Q: What does DFT (r2SCAN) give for tetragonal Cu<sub>3</sub>Ag<sub>2</sub> (I4/mmm)?
A: The volume per atom is 13.8 Å³/atom.

Task: estimate the an independent-particle absorption spectrum (r2SCAN, shifted to HSE06's gap) result for Cs2IrOCl5 (Cmcm) (gap: HSE06, wavelength: 589, thickness: 500).
Answer: calculated offset of the absorption edge above E<sub>g</sub> 0.10 eV, index of refraction at 589 nm 1.91 and 589 nm birefringence 0.093

Q: What does DFT (r2SCAN) give for double perovskite La<sub>2</sub>MgTiO<sub>6</sub>?
A: The E<sub>f</sub> is -3.57 eV per atom.

Task: estimate the hybrid DFT (HSE06) result for orthorhombic La<sub>4</sub>O<sub>4</sub>S<sub>3</sub> (Amm2).
Answer: κ<sub>lat</sub> (a axis, 300 K, HSE06 BTE) 5.87 W/m·K, bb component of the lattice thermal conductivity tensor at 300 K (BTE with HSE06 force constants) 7.31 W/m·K, component of the lattice thermal conductivity tensor along c at 300 K (DFT-HSE06, BTE) 3.38 W/m·K, MFP below which phonons contribute 50% of κ<sub>lat</sub> at 300 K (HSE06, BTE) 34.9 nm, average isotopically pure lattice thermal conductivity at 300 K (BTE, HSE06) 5.53 W/m·K and Γ<sub>4ph</sub>/Γ<sub>total</sub> of heat-carrying modes (300 K, BTE, HSE06) 4.3 %

Task: estimate the r2SCAN+rVV10 result for monoclinic BaSn<sub>3</sub>S<sub>4</sub> (P2<sub>1</sub>/c).
Answer: bulk modulus K 35 GPa

Task: estimate the DFT (r2SCAN) result for theta-TaN (P-6m2).
Answer: modulus of rigidity 258 GPa and E-modulus 624 GPa
In the lab, TaN (ε, P-62m) shows a Young's modulus of 575.65 GPa (293 K).

Task: estimate the HSE06+D3 result for triclinic ScGeTe<sub>4</sub> (P-1).
Answer: calculated minimum direct band gap 0.63 eV, theoretical density 5.89 g/cm3 and decomposition energy ΔE<sub>d</sub> (compound minus competing phases) 59 meV/atom

Task: estimate the DFT (r2SCAN) result for hexagonal SrLa<sub>2</sub>Cu<sub>6</sub> (P6/mmm).
Answer: E<sub>f</sub> -0.13 eV per atom